Task: estimate the rev-vdW-DF2//r²SCAN+rVV10 result for the etch step *Ta + *OH + HF(g) → *Ta-F + H2O(g) (HF turning OH into H2O) on amorphous Ta2O5 with 4.7 OH per nm² (at a site with one Ta that starts bonded to O at 1.90, O at 1.90, O at 1.90, O at 2.04, O at 2.09 and O at 2.10 Å, 1.27 nm² cell) (remark: not checked against measurements; one patch of a glass that a learned potential made; other bonds change too; the surface is metastable, as it has a lower form).
Answer: binding energy of the reactant to the surface (negative if bound) -1.01 eV

Task: estimate the rev-vdW-DF2 result for AlH3 adspecies on the Al termination of NiAl(100).
Answer: nearest-neighbour distance from adsorbate Al to surface Al 2.55 Å, shortest Al–Ni bond length between adsorbate and surface 2.88 Å, shortest H–Al bond length between adsorbate and surface 1.69 Å and longest Al–H bond in the adsorbed species 1.87 Å

Task: estimate the DD-r²SCAN + one-dimensional multiphonon theory with HSE06 coupling result for a Fe substitutional on Si in β-SiC (M_tot = 3 μ_B at q = +1, M_tot = 4 μ_B at q = 0) (remark: from an extrapolated curve; other routes probably dominate; such values missed their lab check badly, and real capture can be far faster).
Answer: electron capture cross section by direct multiphonon emission at 300 K for the defect in charge state +1 4.5e-24 cm²

Task: estimate the RPBE on r²SCAN geometries result for a Rh substitutional on C in Ti2AlC in P63/mmc, no. 194 (remark: not checked against measurements).
Answer: solution energy of Rh relative to bulk Rh and diamond 4.53 eV

Task: estimate the PBEsol result for Hf0.5Zr0.5O2 in the polar orthorhombic Pca2_1 structure with La replacing 6.25% of the cations and O vacancies on 1.56% (compensating) and 3.12% (uncompensated) of the O sites (cell relaxed to zero stress, single Hf15Zr15La2O61 SQS, all units switched together via the tetragonal structure) (remark: not checked against measurements; the tetragonal structure is distorted).
Answer: ΔEsw (switching barrier) 59.2 meV per formula unit, ΔE between final and initial polarization states, E_final − E_initial, with dopants kept on their original sites 45.6 meV per formula unit and Psp (half the switching charge along c) 44.9 μC cm⁻²

Q: What does HSE06 on r²SCAN geometries give for an H atom (neighbours Zn at 1.68 Å (which has 3 O), Ga at 1.69 Å (4 O); nearest O at 2.33 and 2.41 Å) at an O vacancy with one H 2.5 Å away (charge 0; as H on metal; the missing O was bonded to 1 In, 1 Ga and 1 Zn; the metals nearest to the vacant site are In at 2.0 Å, Zn at 2.2 Å, In at 2.6 Å, Ga at 3.1 Å and Zn at 3.1 Å) in amorphous InGaZnO4 of low density (5.24 g/cm³) (remark: a learned potential made the glass; this form is never the stable one in HSE06)?
A: The s-channel spin population in the atom's projector augmented-wave sphere is 0.008 electrons.

Task: estimate the rev-vdW-DF2 result for Si2Cl6 adsorbed on a silicon-terminated Mo3Si(110) slab precovered with 14.8 oxygen atoms per nm² (surface cell area 1.35 nm²) (remark: this method missed its lab check on clean surfaces; the surface itself rearranges; the layer rearranges into a lower form than its reference; the layer has a lower arrangement that the search missed).
Answer: surface binding energy of the adsorbate, Eb (negative if bound) -0.38 eV

Q: What does rev-vdW-DF2 give for Si2H6 adsorbed on Si-terminated MnP-type RhSi(011) (axes b < a < c) precovered with 4.4 PF3 per nm² (surface cell area 1.58 nm²) (remark: an adsorbed state may be short-lived)?
A: The longest Si–H bond in the adsorbed species is 1.50 Å and the Si–Si bond distance in the adsorbate is 2.35 Å.

Q: What does HSE06 give for the Nb–vacancy complex (Nb_{Sn}–Va_{Sn}) in rutile SnO2 (charge -2, spin 1/2, about C1 symmetry, nucleus: O with 2 Sn at 2.06 to 2.10 Å, with the most spin)?
A: The isotropic hyperfine interaction with the oxygen-17 nucleus is -50.1 MHz, the anisotropic part b of the ¹⁷O hyperfine interaction (A∥ = a_iso + 2b) is -133 MHz, the ¹⁷O nuclear quadrupole coupling e²Qq/h is -14.2 MHz, the quadrupole asymmetry parameter is 0.69, the atomic spin population (Voronoi partitioning) is 0.912 electrons and the net s-electron spin within the atom's projector augmented-wave sphere is 0.013 electrons.

Q: What does r2SCAN give for an In atom (with a share of the trapped electrons; neighbours O at 2.17, 2.18, 2.19 and 2.20 Å; H at 2.41 Å; nearest metal Ga at 2.71 Å; 2.07 Å from the defect) at an O vacancy with one H 2.3 Å away (charge -1; as H on metal; the missing O was bonded to 3 In and 1 Ga; the metals nearest to the vacant site are Ga at 1.8 Å, In at 2.1 Å, In at 2.3 Å, In at 2.7 Å and Zn at 3.0 Å) in a-InGaZnO (In:Ga:Zn = 3:1:2) (remark: such values missed their lab check, which had only other elements; a learned potential made the glass; the structure isn't a minimum in HSE06; it may ionize in a larger cell; metals trap two of the electrons, and in HSE06 such forms are almost never as stable as charge +1)?
A: The ¹¹⁵In quadrupole coupling C_Q (eQV_zz/h) is 207 MHz and the η (EFG) is 0.69.

Task: estimate the r²SCAN + T-matrix and Boltzmann transport result for interstitial Ru in wurtzite AlN in P63mc (charge +2, no free-carrier scattering, 1e20 defects/cm³) (remark: this method missed its lab check on dopants that give free carriers; the defect's scattering is probably a little low).
Answer: κ_lat perpendicular to c at 300 K 119 W m-1 K-1 and κph(300 K) along c 113 W m-1 K-1

Task: estimate the r²SCAN with semicore states result for an O atom (bonded to 2 In and 2 Ga at 2.00 to 2.36 Å) in In-Ga-O in the amorphous phase (In:Ga at. ratio 1:1) (undefected host, quenched structure no. 6) (remark: such values missed their lab check; a learned potential made the glass).
Answer: C_Q(¹⁷O) -3.43 MHz